First-principles data

Hf4NiGe4 in C2/m by r2SCAN → reflectance (450 nm) 45 %, reflectance (550 nm) 48 %, reflectance (633 nm) 50 %, reflectance (650 nm) 50 %
Ba2AuZn6Ga in C2/m by r2SCAN → reflectance (450 nm) 61 %, reflectance (550 nm) 58 %, reflectance (633 nm) 61 %, reflectance (650 nm) 61 %